baddeleyite-type hafnia, defect pair of O-site C and Hf-site Sr, charge -1, spin 1/2, on the O site with 3 Hf at a mean 2.08 Å, about C1 symmetry, nucleus: O with 1 C at 1.47 Å and 3 Hf at 2.19 to 2.24 Å, 1.47 Å from the atom with the most spin by r2SCAN on HSE06 geometries -> ¹⁷O quadrupole coupling constant -7.14 MHz, ∫(ρ↑ − ρ↓) dV over the atom's Voronoi cell 0.070 electrons
monoclinic ZrO2 (space group P21/c), C on O's site next to Mg on Zr's site, charge 0, spin 1, on the O site with 3 Zr at a mean 2.09 Å, about C1 symmetry, nucleus: O with 3 Zr at 2.03 to 2.13 Å, 2.76 Å from the atom with the most spin by DD-PBE0 on HSE06 geometries (remark: the sign means little, as η is near 1) -> ¹⁷O quadrupole coupling constant -0.67 MHz
HfSiO4 (space group I41/amd), Ti on Hf's site next to interstitial H, charge 0, spin 1/2, about C1 symmetry, nucleus: O with 1 Si at 1.61 Å, 1 Ti at 2.03 Å and 1 Hf at 2.20 Å, 2.03 Å from the atom with the most spin by r2SCAN on HSE06 geometries -> ¹⁷O quadrupole coupling constant 2.96 MHz, ∫(ρ↑ − ρ↓) dV over the atom's Voronoi cell 0.023 electrons
tetragonal zirconium orthosilicate (space group I4<sub>1</sub>/amd), defect pair of Si-site P and a missing Zr atom, charge 0, spin 1/2, about C1 symmetry, nucleus: O with 1 Si at 1.63 Å and 2 Zr at 2.13 to 2.33 Å, 2.76 Å from the atom with the most spin by r2SCAN on HSE06 geometries (remark: this charge is never the stable one; the sign means little, as η is near 1) -> ¹⁷O quadrupole coupling constant 2.57 MHz